Simulation summary

Calculations on Hf4Ni7Ge6 in No. 229 ((001)-plane biaxial strain: +4.5%) with SevenNet-0 (machine-learned potential) yield a cell volume per atom of 15 Å^3/atom.
With PBE, we obtain for MgDy3Ni3 in No. 62 a cell volume per atom of 20 Å^3/atom.